| Compound | Space group | Case | Method | Work function Φ [eV] |
|---|---|---|---|---|
| trigonal PdNiAl<sub>3</sub> | #156 | (11-20)-oriented surface, d<sub>slab</sub> = 4.1 Å | DFT (LDA) | 4.8 |
| cubic copper diselenide | #205 | (001)-oriented surface, d<sub>slab</sub> = 6.0 Å | DFT (r2SCAN) | 5.4 |
| cubic Ti<sub>2</sub>MoAl | #225 | (110)-oriented surface, d<sub>slab</sub> = 11.1 Å | DFT (PBE) | 4.4 |
| YTaGa6 | I4mm | (100) surface, 6.0 Å film | DFT (r2SCAN) | 4.2 |